Calculated properties

compound & symmetry & case & method & result & experimental value \\
\hline
orthorhombic Ca$_{3}$Ag$_{2}$Sn & Cmcm, no. 63 & - & DFT-r2SCAN & mass per unit volume 4.52 g/cm3; formation energy with respect to competing phases 82 meV atom⁻¹; E$_{coh}$ per atom 2.98 eV/atom; DOS(E$_{F}$) 0.30 per eV per atom & - \\
ilmenite cadmium metastannate & - & - & DFT-r2SCAN & mass per unit volume 7.13 g/cm3; formation energy with respect to competing phases 1 meV atom⁻¹; E$_{coh}$ per atom 4.21 eV/atom & CdSnO3 (perovskite type, Pnma): density = 7.615 g/cm³ (X-ray cell volume) \\
monoclinic Cu$_{2}$GeTeS$_{2}$ & Cc, no. 9 & - & DFT-r2SCAN & mass per unit volume 5.18 g/cm3; formation energy with respect to competing phases 64 meV atom⁻¹; E$_{coh}$ per atom 3.57 eV/atom & - \\
orthorhombic Ni$_{2}$CrS$_{4}$ & Imma, no. 74 & - & DFT-r2SCAN & mass per unit volume 4.42 g/cm3; formation energy with respect to competing phases 20 meV atom⁻¹; E$_{coh}$ per atom 4.17 eV/atom; DOS(E$_{F}$) 0.36 per eV per atom & - \\
tetragonal ThGeSe & I4/mmm, no. 139 & - & DFT-r2SCAN & mass per unit volume 8.75 g/cm3; formation energy with respect to competing phases -97 meV atom⁻¹; E$_{coh}$ per atom 5.56 eV/atom; DOS(E$_{F}$) 0.16 per eV per atom & ThGeSe (phase not stated): density = 8.91 g/cm³ (tetragonal, calculated from lattice parameters) \\
Ir3Al4 & Pnma & no spin & DFT-r2SCAN & mass per unit volume 10.69 g/cm3; E$_{coh}$ per atom 5.84 eV/atom; DOS(E$_{F}$) 0.45 per eV per atom & - \\
monoclinic Ga$_{2}$Si$_{2}$O$_{7}$ & P2$_{1}$/c, no. 14 & - & DFT-r2SCAN & mass per unit volume 4.23 g/cm3; formation energy with respect to competing phases 32 meV atom⁻¹; E$_{coh}$ per atom 5.70 eV/atom & - \\
orthorhombic Ba$_{3}$Al$_{2}$Ge$_{3}$ & Cmcm, no. 63 & - & DFT-PBEsol & mass per unit volume 5.15 g/cm3; formation energy with respect to competing phases 0 meV atom⁻¹; DOS(E$_{F}$) 0.32 per eV per atom & - \\
orthorhombic Ca$_{2}$Cu$_{3}$Ge$_{5}$ & Ibam, no. 72 & - & DFT-r2SCAN & mass per unit volume 5.88 g/cm3; formation energy with respect to competing phases 56 meV atom⁻¹; E$_{coh}$ per atom 3.86 eV/atom; DOS(E$_{F}$) 0.23 per eV per atom & - \\
tetragonal CuInGeSe$_{4}$ & I$\bar{4}$, no. 82 & - & DFT-r2SCAN & mass per unit volume 5.23 g/cm3; formation energy with respect to competing phases -4 meV atom⁻¹; E$_{coh}$ per atom 3.36 eV/atom & - \\
tetragonal ScNi$_{12}$Sn$_{3}$ & P4/mmm, no. 123 & - & DFT-r2SCAN & mass per unit volume 9.18 g/cm3; formation energy with respect to competing phases 26 meV atom⁻¹; E$_{coh}$ per atom 4.51 eV/atom; DOS(E$_{F}$) 0.57 per eV per atom & - \\
NaBaYF6 & P3 & - & DFT-r2SCAN & mass per unit volume 4.72 g/cm3; formation energy with respect to competing phases 46 meV atom⁻¹; E$_{coh}$ per atom 5.42 eV/atom & - \\